Na4BiNb3O12 in R-3 by r2SCAN => modulus of rigidity 39 GPa, Young's modulus E 101 GPa